NH₂/H-terminated Si(100)-(2×1) (one of each per dimer, all NH₂ on the same side of the dimer row), band of the antisymmetric N-H stretch of NH2 bonded to Si (4 modes per cell) at the reacting site before the step N-H* + MoO2Cl2 → N-MoO2Cl* + HCl, 1.2 nm² surface cell / r²SCAN+rVV10 (remark: not checked against measurements) / surface-normal component of the infrared intensity per cell 4.1 km/mol
clean Ru(0001) surface, band of the bend of CH bonded to two C and Ru (mixed with the C-C stretch of CH bonded to two C and Ru; the highest in wavenumber of 7 such; one mode per cell) at the reacting site after the step C5H5* → C5H4* + H* (earlier: Cp is adsorbed alone), 1.0 nm² surface cell / r²SCAN+rVV10 (remark: not checked against measurements; the product may have lower forms) / surface-normal component of the infrared intensity per cell 0.0 km/mol
(0001) surface of β-Si₃N₄ bearing 6.0 NH₂ and 6.0 NH per square nanometer, band of the bend of CH bonded to two C and Hf (the 5th highest in wavenumber of 5 such; 5 modes per cell) at the reacting site after the step N-H* + Hf(MeCp)2Me(OMe) → N-Hf(MeCp)2(OMe)* + CH4, 1.5 nm² surface cell / r²SCAN+rVV10 (remark: not checked against measurements; the product may have lower forms) / surface-normal component of the infrared intensity per cell 25 km/mol
a-SiO₂ (4.1 OH/nm²), band of the symmetric N-C stretch of CH3 bonded to N (2 modes per cell) at the reacting site before the step O-H* + O-Hf(C5H5)(NMe2)2* → (O)2Hf(C5H5)(NMe2)* + HNMe2 (earlier: HfCp(NMe2)3 binds at O-H and loses NMe2 as HNMe2), 1.5 nm² surface cell / GGA-PBEsol (remark: not checked against measurements; one small patch, and a learned potential made the glass; rough, from few k-points) / sum of the two in-plane components of the infrared intensity per cell 440 km/mol
a-InGaZnO₄ (6.9 OH/nm²), band of the bend of OH bonded to Ga and In (the lower in wavenumber of 2 such; one mode per cell) at the reacting site before the step O-H* + Si2Cl6 → O-Si(SiCl3)Cl2* + HCl (SiCl3 = trichlorosilyl), 1.2 nm² surface cell / r²SCAN+rVV10 (remark: not checked against measurements; one small patch, and a learned potential made the glass; less sure, as it couples to atoms that were held) / surface-normal component of the infrared intensity per cell 17 km/mol
hydroxylated monoclinic HfO₂(1̄11) slab carrying 2.3 bridging and 2.3 terminal OH groups per square nanometer, band of the antisymmetric deformation of CH3 bonded to S (2 modes per cell) at the reacting site after the step OH* + MeSO3H → O3SMe* + H2O, 1.3 nm² surface cell / GGA-PBEsol (remark: not checked against measurements; the product may have lower forms) / surface-normal component of the infrared intensity per cell 1.5 km/mol
(0001)-oriented hexagonal La₂O₃ with a hydroxylated surface (OH coverage: 10.0 nm⁻²), band of the Hf-O stretch of O bonded to Hf and three La (mixed with the La-O stretch of O bonded to Hf and three La; one mode per cell) at the reacting site after the step O-H* + HfCl4 → O-HfCl3* + HCl, 1.2 nm² surface cell / r²SCAN+rVV10 (remark: not checked against measurements; one of several forms of this termination; the product may have lower forms) / surface-normal component of the infrared intensity per cell 88 km/mol
α-Al₂O₃(0001) (hydroxylated, bridging OH: 15.3 nm⁻²), band of the bend of OH bonded to two Al (the 2nd highest in wavenumber of 3 such; 5 modes per cell) at the reacting site after the step O-H* + (O)2MoF4* → (O)3MoF3* + HF (earlier: MoF6 binds at O-H and loses F as HF, then the grafted group loses F as HF to another O-H), 1.4 nm² surface cell / rev-vdW-DF2 (remark: not checked against measurements; the product may have lower forms) / surface-normal component of the infrared intensity per cell 62 km/mol